Simulation summary

Li2AgGa3O6 in C2/m by HSE06 (remark: doubtful: the cell and its end members may not have kept one structure) → energy of mixing from AgGaO2 and LiGaO2 in the R-3m structure 141.6 meV/atom